Calculated properties

PBEsol on HSE06 geometries gives Ti substituting for Si neighboring C on the Si site (TiSi–CSi) in 4H-SiC (#186) (4H polytype, charge -1, spin 1/2, on the quasi-cubic site of Si and the quasi-cubic site of Si, about C1 symmetry, nucleus: Si with 4 C at 1.83 to 1.90 Å, 3.15 Å from the atom with the most spin) (remark: rough, as it's sensitive to the k-mesh; the isotropic part lacks core polarization) an isotropic ²⁹Si hyperfine coupling a of -52.7 MHz and an axial ²⁹Si hyperfine coupling b (A∥ = a + 2b) of -1.19 MHz.